DFT results

formula  system  theory  remark  result
Si(001)-2×1 surface without adsorbates  band of the Ge-H stretch of GeH2 bonded to Ge (mixed with the antisymmetric Ge-H stretch of GeH2 bonded to two Ge; the higher in wavenumber of 2 such; one mode per cell) at the reacting site after the step Ge2H6(g) → Ge2H5* + H* (at the two atoms of one dimer (bare Si and bare Ge)), 2.4 nm² supercell  r2SCAN+rVV10  not checked against measurements; the product may have lower forms  integrated IR absorption intensity per cell, polarised along the surface normal 2.3 km/mol
amorphous In-Zn mixed oxide with a molar In-to-Zn ratio of 1:5  O atom (bonded to 2 In and 2 Zn; 3.74 Å from the defect) at interstitial H (charge +1; as a hydroxyl; nearest metals Zn at 2.2 Å, Zn at 2.3 Å, Zn at 2.4 Å, Zn at 2.5 Å and Zn at 2.6 Å)  r²SCAN  not checked against measurements; a learned potential made the glass; without the cell's charged background, about 0.2 eV higher per unit of positive charge; with the core hole its sign may differ  O 1s BE shift (initial state only) vs. mean O BE of the defect-free film -0.07 eV; initial-state ΔBE(O 1s) vs. the same atom without the defect -0.02 eV